Calculations on Mg<sub>6</sub>Pd (001) [Cmcm, No. 63] (outermost layer half a plane of Mg, subsurface Mg<sub>2</sub>Pd) with DFT-r2SCAN yield a work function of 3.66 eV.